Calculated properties

Rb2HgGeSe4(100) surface (I-4), 15.5 Å thick by mBEEF (remark: doubtful: it includes the strain energy of another functional's geometry) -> surface energy 0.2 J m-2
Au2Ga2Sn (P63/mmc), (0001) surface, 6.4 Å film by r2SCAN+SOC -> surface energy 0.8 J m-2
HfIrSn intermetallic (F-43m), (110) facet, 6.7 Å thick by optB88-vdW (remark: doubtful: it includes the strain energy of another functional's geometry) -> surface energy 1.8 J m-2
MgRh2Si (magnesium rhodium silicide) (Cmcm), (001) facet, 10.5 Å thick by r2SCAN+rVV10 (remark: doubtful: it includes the strain energy of another functional's geometry) -> surface energy 2.3 J m-2
TaPd2Cu (P4/mmm), (110) surface, 6.0 Å film by MACE-MPA-0 (machine-learned potential) -> surface energy 1.8 J m-2
Ni2Si (P-62m), (10-10) surface, 22.1 Å film by HSE03 (remark: doubtful: it includes the strain energy of another functional's geometry) -> surface energy 2.2 J m-2
Ti6PtGe2 (titanium platinum germanide) (P-62m), (10-10) facet, 18.6 Å thick by PBEsol -> surface energy 2.3 J m-2
ordered Sn1.5Ge2.5C(010) surface (Imm2), 7.7 Å thick by r2SCAN -> surface energy 0.8 J m-2
Cu2RhSe4 (copper rhodium selenide) (P2/m), (001) facet, 17.1 Å thick by HSEsol (remark: doubtful: it includes the strain energy of another functional's geometry) -> surface energy 0.5 J m-2
YZrB4 (yttrium zirconium boride) (P6/mmm), (11-20) facet, 8.0 Å thick by HSEsol (remark: doubtful: it includes the strain energy of another functional's geometry) -> surface energy 3.2 J m-2
K2NaSbO4(100) surface (I-4), 6.1 Å thick by PBEsol -> surface energy 0.3 J m-2
Sc2AgGa intermetallic (P4/mmm), (110) facet, 9.3 Å thick by r2SCAN -> surface energy 1.3 J m-2
RbSbO2(001) surface (C2/c), 9.3 Å thick by HSE12s+SOC (remark: doubtful: it includes the strain energy of another functional's geometry) -> surface energy 0.3 J m-2
TaV4Mo5 intermetallic (P4/mmm), (101) facet, 9.0 Å thick by PBEsol -> surface energy 3.3 J m-2
CaLaAgTe3 (calcium lanthanum silver telluride) (P2_1/m), (010) facet, 8.7 Å thick by HISS+SOC (remark: doubtful: it includes the strain energy of another functional's geometry) -> surface energy 0.7 J m-2
WAl intermetallic (P4/nmm), (001) facet, 11.6 Å thick by HSE06 (remark: doubtful: it includes the strain energy of another functional's geometry) -> surface energy 1.3 J m-2
HfPdCu intermetallic (P4/mmm), (110) facet, 9.5 Å thick by PBEsol -> surface energy 1.8 J m-2
Ti2TaRu3 intermetallic (Cmmm), (010) facet, 19.5 Å thick by WC (remark: doubtful: it includes the strain energy of another functional's geometry) -> surface energy 2.5 J m-2
BaAuBiSe3 (P21/m), (100) surface, 8.4 Å film by vdW-DF-cx (remark: doubtful: it includes the strain energy of another functional's geometry) -> surface energy 0.7 J m-2
L12 NbRh3(111) surface, 4.4 Å thick by r2SCAN+SOC -> surface energy 2.4 J m-2
SrO2 (strontium oxide) (C2/c), (010) facet, 7.6 Å thick by PBEsol -> surface energy 1.0 J m-2
Fe3CoNi intermetallic (R3m), (11-20) facet, 7.4 Å thick by PET-OMat-S (machine-learned potential) (remark: not the ground state) -> surface energy 2.4 J m-2
Pt2NiAl4 intermetallic (R-3m), (10-10) facet, 3.6 Å thick by HSE06 (remark: doubtful: it includes the strain energy of another functional's geometry) -> surface energy 1.8 J m-2
YPt2Al intermetallic (P6_3/mmc), (10-10) facet, 7.5 Å thick by PBEsol -> surface energy 2.0 J m-2